First-principles data

ordered Ga0.5Al0.5As0.75Sb0.25 [Cmm2, #35]
functional: PET-OMAD-S (machine-learned potential)
shear modulus (Hill average): 34.52 GPa
Young's modulus (Hill average): 87.09 GPa
Poisson's ratio (Hill average): 0.262
Vickers hardness (empirical estimate): 5.212 GPa
longitudinal speed of sound in a polycrystal: 4.812 km/s
transverse speed of sound in a polycrystal: 2.734 km/s

LuAu4In [Cmmm]
functional: PET-OMat-S (machine-learned potential)
shear modulus (Hill average): 29.89 GPa
Young's modulus (Hill average): 81.84 GPa
Poisson's ratio (Hill average): 0.369
longitudinal speed of sound in a polycrystal: 3.080 km/s
transverse speed of sound in a polycrystal: 1.404 km/s
elastic Debye temperature: 174.6 K